First-principles data

formula  symmetry  theory  spectral reflectance R(λ) at 450 nm [%]  spectral reflectance R(λ) at 550 nm [%]  spectral reflectance R(λ) at 633 nm [%]  spectral reflectance R(λ) at 650 nm [%]
In3Au2Ca2  C2/m  DFT-r2SCAN  60  63  67  68
Al3CuLa2  P6_3/mmc  DFT-r2SCAN  62  65  62  61
YLaSbTe  R3m  r2SCAN+rVV10  33  30  26  26
Al7Au  Fm-3m  DFT-r2SCAN  82  80  82  82